Ir(111) surface with a 1/4 ML (2×2) oxygen overlayer in fcc hollow sites, surface Ir atom (bonded to O and 9 Ir, and to N of the adsorbate; 1.1 Å below the adsorbate-free surface's top heavy atom; one of 2 alike) beside adsorbed atomic N, surface coverage 0.98 nm⁻² / RPBE ΔSCF on r²SCAN+rVV10 geometries / binding energy E$_b$ of the iridium 4f7/2 level with respect to the Fermi energy after calibration to one experimental line: 60.98 eV / Ir 4f7/2 core-level shift with respect to the substrate line: 0.17 eV